Simulation summary

According to PBE, cobalt metal [Fm-3m] has an elastic-constant Debye temperature TD of 501.9 K. Measurements on it find a Debye temperature of 410 K (cubic).